DFT results

PBEsol run on CoCaN (space group P4₂/mmc, tetragonal) finished: crystal density = 4.38 g/cc, electronic DOS g(EF) = 0.27 per eV per atom